First-principles data

Calculations on the (111) surface of IrAg27Al4 in Pm-3m (slab: large) with learned potential, on a structure that it relaxed and DFT didn't yield a MLIP adsorption energy of H2O at the MLIP-relaxed geometry, without DFT relaxation of -0.39 eV, a MLIP adsorption energy of NH3 at the MLIP-relaxed geometry, without DFT relaxation of -1.14 eV and an adsorption energy of H2O relative to that of NH3 from a machine-learned interatomic potential (geometry optimized with the potential, not with DFT) of 0.75 eV.
With learned potential, on a structure that it relaxed and DFT didn't, we obtain for the (0001) surface plane of Ni5Pt3O12 in No. 161 (slab: large) a MLIP adsorption energy of H2O at the MLIP-relaxed geometry, without DFT relaxation of -1.08 eV, a MLIP adsorption energy of NH3 at the MLIP-relaxed geometry, without DFT relaxation of -1.38 eV and an adsorption energy of H2O relative to that of NH3 from a machine-learned interatomic potential (geometry optimized with the potential, not with DFT) of 0.30 eV.
With learned potential, on a structure that it relaxed and DFT didn't, we obtain for the (001) surface plane of Co4Pt20BP3 in No. 123 (slab: large) a MLIP adsorption energy of H2O at the MLIP-relaxed geometry, without DFT relaxation of -0.71 eV, a MLIP adsorption energy of NH3 at the MLIP-relaxed geometry, without DFT relaxation of -1.61 eV and an adsorption energy of H2O relative to that of NH3 from a machine-learned interatomic potential (geometry optimized with the potential, not with DFT) of 0.91 eV.
With learned potential, on a structure that it relaxed and DFT didn't, we obtain for the (13-41) surface of MnCo6Ni6B in R-3 (slab: large) a MLIP adsorption energy of H2O at the MLIP-relaxed geometry, without DFT relaxation of -0.61 eV, a MLIP adsorption energy of NH3 at the MLIP-relaxed geometry, without DFT relaxation of -1.41 eV and an adsorption energy of H2O relative to that of NH3 from a machine-learned interatomic potential (geometry optimized with the potential, not with DFT) of 0.80 eV.